Calculated properties

SnBr2 in Pnma, neutral Br interstitial, 24-atom cell, Sn-rich by DFT-LDA (remark: doubtful: it includes the strain energy of another functional's geometry) -> formation energy 1.98 eV
ZnInScSe3 in Cmcm, neutral In-site vacancy (VIn), 36-atom cell, chemical potentials of the pure elements by r2SCAN meta-GGA -> formation energy 0.92 eV
ZnAuRbS2 in Cmme, neutral Rb-site vacancy (VRb), 30-atom cell, chemical potentials of the pure elements by HSE06 hybrid DFT (remark: doubtful: it includes the strain energy of another functional's geometry) -> formation energy 3.12 eV
Zn3Al2Sn3N8 in Pm, neutral Zn interstitial, 32-atom cell, from the pure elements by DFT-LDA (remark: doubtful: it includes the strain energy of another functional's geometry) -> formation energy 0.66 eV
GeSi3C in R-3m, neutral C-on-Ge antisite defect (CGe), 40-atom cell, chemical potentials of the pure elements by DFT (PBEsol) -> formation energy 3.95 eV
Sn3Br2I4 in P-3m1, neutral Li interstitial (Li_i), 36-atom cell, chemical potentials of the pure elements by MS1 (remark: doubtful: it includes the strain energy of another functional's geometry) -> formation energy -0.29 eV
Ga9ZrSc2 in P4/mmm, neutral O interstitial (O_i), 24-atom cell, chemical potentials of the pure elements by DFT-LDA (remark: doubtful: it includes the strain energy of another functional's geometry) -> formation energy -2.64 eV
Ge3C2 in Imm2, neutral H interstitial (H_i), 30-atom simulation cell, Ge-rich chemical potentials by MS1 (remark: doubtful: it includes the strain energy of another functional's geometry) -> formation energy 1.36 eV
Hf3SSeTe4 in P3m1, neutral Hf vacancy (next to 3 S), 36-atom cell, from the pure elements by HSE06+D3(BJ) (remark: doubtful: it includes the strain energy of another functional's geometry) -> formation energy 5.48 eV
Rb2Po3 in Cc, neutral Rb-site vacancy (VRb) (site 2 of 2), 30-atom simulation cell, Rb-rich chemical potentials by DFT (PBEsol) -> formation energy 2.39 eV
ordered Cd0.75Zn0.25S0.25Se0.75 in Pm, neutral Se-site vacancy (VSe) (site 3 of 3), 32-atom cell, chemical potentials of the pure elements by r2SCAN meta-GGA -> formation energy 2.48 eV
Zn4MnZr in F-43m, neutral Mn-on-Zn antisite defect (MnZn), 24-atom cell, chemical potentials of the pure elements by DFT (PBEsol) -> formation energy 0.51 eV
ordered GeS0.125Se0.375Te0.5 in Pm, neutral Ge-site vacancy (VGe) (site 4 of 8), 32-atom cell, chemical potentials of the pure elements by MACE-MPA-0 (machine-learned potential) (remark: doubtful: it includes the strain energy of another functional's geometry) -> formation energy -0.04 eV
ordered InP0.125As0.75Sb0.125 in Cm, neutral As-site vacancy (VAs) (site 4 of 6), 32-atom cell, chemical potentials of the pure elements by rev-vdW-DF2 (remark: doubtful: it includes the strain energy of another functional's geometry) -> formation energy 1.69 eV
ordered In0.5Ga1.5NSb in R3m, neutral Sb-on-In antisite defect (SbIn), 32-atom cell, chemical potentials of the pure elements by HSE06 hybrid DFT (remark: doubtful: it includes the strain energy of another functional's geometry) -> formation energy 1.36 eV
Ti2Co2Ni2GaAl in P-4m2, neutral Co-on-Ti antisite (site 2 of 2), 32-atom cell, from the pure elements by DFT (PBEsol) -> formation energy 1.72 eV
WMo5C3 in Cm, neutral Mo vacancy (site 4 of 5), 36-atom cell, from the pure elements by r2SCAN meta-GGA -> formation energy 2.43 eV
In3Ga4AlN8 in Pm, neutral Al-on-Ga antisite (site 2 of 4), 32-atom cell, from the pure elements by r2SCAN meta-GGA -> formation energy -1.78 eV
Al2Fe in Fd-3m, neutral Al-on-Fe antisite defect (AlFe), 24-atom simulation cell, Al-rich chemical potentials by r2SCAN meta-GGA -> formation energy 0.16 eV
β2-ThNa2F6, neutral H interstitial (H_i), 27-atom cell, chemical potentials of the pure elements by r2SCAN meta-GGA -> formation energy 3.69 eV
ordered HfSe1.75Te0.25 in P3m1, neutral Hf-site vacancy (VHf) (site 4 of 4), 36-atom cell, chemical potentials of the pure elements by r2SCAN meta-GGA (remark: doubtful: it includes the strain energy of another functional's geometry) -> formation energy 7.96 eV
PtRh3Sr2 in R-3m, neutral Sr-site vacancy (VSr), 24-atom cell, chemical potentials of the pure elements by r2SCAN+D3(BJ)-ATM -> formation energy 3.26 eV
Y3Sc5N8 in Cm, neutral N interstitial, 32-atom cell, from the pure elements by SevenNet-l3i5 (machine-learned potential) -> formation energy 2.09 eV
OsPbO3 in I4_1/amd, neutral Os-site vacancy (VOs), 40-atom cell, chemical potentials of the pure elements by r2SCAN+SOC (remark: doubtful: it includes the strain energy of another functional's geometry) -> formation energy 2.78 eV